Calculated properties

- OH-terminated amorphous HfO₂ (6.7 OH nm⁻²), full inhibitor layer of imidazole (bound by imidazole + OH* → C3H3N2* + H2O), in-plane cell area 1.19 nm², areal density of 3.3 molecules/nm²: r²SCAN+rVV10 (remark: one patch of a glass that a learned potential made; some protons have moved; the full layer is unfavourable at 200 °C and 100 Pa) mean length of the N-Hf bonds to the surface 2.37 Å, mean length of the C-Hf bonds to the surface 2.75 Å, mean Bader charge of a molecule's largest adsorbed fragment -0.52 e, change in the cell's dipole moment from the uninhibited surface (positive if its positive end points outward) 0.01 e Å
- Zr₂Si in I4/mcm, No. 140, Zr on Si's site paired with one Si vacancy: RPBE (remark: the same calculation in r2SCAN missed its lab check on diffusion in compounds; a lower path may exist) migration barrier (in the basal plane) 4.94 eV, activation energy of diffusion, formation plus migration (in the basal plane, stoichiometric crystal at 300 °C) 9.94 eV
- amorphous indium zinc oxide with an atomic In:Zn ratio of 1:3, Zn atom (bonded to 4 O; 2.22 Å from the defect) at interstitial H (charge -1; as a hydroxyl; nearest metals Zn at 2.2 Å, In at 2.4 Å, Zn at 2.5 Å, In at 2.6 Å and Zn at 2.6 Å): HSE06 on r²SCAN geometries (remark: such values missed their lab check; a learned potential made the glass; it may ionize in a larger cell; metals trap two of the electrons, and in HSE06 such forms are almost never as stable as charge +1; includes a lasting rearrangement of the glass) quadrupole coupling C_Q of ⁶⁷Zn -14.8 MHz
- W on Ga's site near the interface of amorphous HfO2 on amorphous InGaZnO4, 2.8 Å into the amorphous InGaZnO4 from interface 1: r2SCAN (remark: one site in one model; shallow levels aren't counted) stable charge across the gap of amorphous InGaZnO4 3 e